## P substituting for Al at the Σ5 (310)[001] symmetric tilt grain boundary in CsCl-type IrAl, substituting for Al 1.3 Å from the boundary plane, one solute atom per 0.85 nm²
r2SCAN results
remark: not checked against measurements
segregation energy from a substitutional site in bulk IrAl (negative if bound): -2.30 eV